Simulation summary

α-V₂O₅, Mn dopant on a vanadium site, 25% Mn by r²SCAN0 → theoretical energy gap between occupied and unoccupied states 3.196 eV, total spin magnetic moment of the cell 2 μ_B, max. atomic spin moment ms 2.580 μ_B
Na₂H₄AlO₄Cl in P4/nmm, no. 129, neutral native Cl interstitial, 48-atom cell by DD-RSH-CAM → theoretical energy gap between occupied and unoccupied states 5.321 eV, total spin magnetic moment of the cell 1 μ_B, max. atomic spin moment ms 0.372 μ_B
cubic inverse perovskite Ca₃GeO by PBEsol+D3 → theoretical energy gap between occupied and unoccupied states 0.000 eV
LiNbTe2 in P63/mmc, neutral Te-on-Li antisite, 32-atom cell by DFT-r2SCAN → theoretical energy gap between occupied and unoccupied states 0.000 eV
HfSnGe₂O₇ in C2, no. 5, neutral interstitial F, 33-atom cell by DD-r²SCANH → theoretical energy gap between occupied and unoccupied states 2.360 eV, total spin magnetic moment of the cell 1 μ_B, max. atomic spin moment ms 0.242 μ_B
In₇P₆Sb in P1, no. 1, neutral P vacancy (site 6 of 6), 28-atom cell by DFT-r2SCAN → theoretical energy gap between occupied and unoccupied states 0.000 eV
Ga₄In₃AsSb₆ in P1, no. 1, neutral In vacancy (site 2 of 3), 28-atom cell by DFT-PBEsol → theoretical energy gap between occupied and unoccupied states 0.000 eV
HgCa₂I₄ in R3̄m, no. 166, neutral Ca-on-I antisite defect (site 1 of 2), 28-atom cell by DFT (LDA) → theoretical energy gap between occupied and unoccupied states 0.000 eV
InScRb₂Cl₆ in R3̄, no. 148, neutral interstitial H, 30-atom cell by WC → theoretical energy gap between occupied and unoccupied states 0.830 eV
AlIn₅As₃Sb₃ in Pm, no. 6, Cd dopant on an In site (site 4 of 5), 1 in 10 by DFT-r2SCAN → theoretical energy gap between occupied and unoccupied states 0.000 eV
Cu2HgSnS4 in I-42m, As substituting for Sn, 1 in 4 by WC → theoretical energy gap between occupied and unoccupied states 0.000 eV
HfAuN in R-3m, Cu substituting for Au, 1 in 8 by DFT-HSE06 → theoretical energy gap between occupied and unoccupied states 0.124 eV